First-principles data

## Nb1 Rh2 Ru4 Ta1 (space group P4/mmm)
DFT-PBEsol results
volume: 14 Å³ per atom

## As1 Ir1 Te1 (space group Pmn2₁), (100) biaxial strain, ε = +1%
rSCAN results
energy relative to the unstrained cell: 3.533 meV/atom
mean in-plane stress, positive in tension: 2.694 GPa

## Ir1 Li1 S1 Se1 (space group R3m)
DFT-r2SCAN results
volume: 21 Å³ per atom

## Ag3 Co2 Ti3 (space group P6̄2m), lattice fixed to that of Ti₃Co₂Cu₃
DFT-r2SCAN results
lowest optical phonon at the zone centre (negative if imaginary): 87.13 cm⁻¹

## Al1 Br5 H2 (space group P1)
HSE06+D3(BJ) results
mean electron mass: 0.40 electron masses

## MoRu3Ge2 (space group P4/mmm)
DFT-PBEsol results
density of states within about 0.2 eV of the Fermi level: 0.552 states/eV per atom
shear modulus (Hill average): 112.5 GPa
Young's modulus (Hill average): 295.6 GPa
elastic constant C11: 452.1 GPa
elastic constant C12: 137.6 GPa
elastic constant C13: 202.4 GPa

## Al1 Sc2 Tl1 (space group Fm3̄m)
WC results
computed band gap: 0.0 eV

## PtCu3 (space group Pm-3m), at 3 GPa
LDA (VWN) results
remark: doubtful
mean Fermi velocity: 5.539 10⁵ m/s

## BaSr3Mg4 (space group Im-3m)
PET-OMAD-S (machine-learned potential) results
transverse speed of sound in a polycrystal: 1.965 km/s
elastic Debye temperature: 196.6 K

## As2 Nb1 Ta1 (space group Pc)
B3LYP results
volume: 18 Å³ per atom

## RuB (space group Immm)
DFT (LDA) results
remark: doubtful: it includes the strain energy of another functional's geometry
energy of formation: -0.3 eV per atom

## Al4 C2 S1 Se1 (space group I4̄)
DFT-PBEsol results
volume: 16 Å³ per atom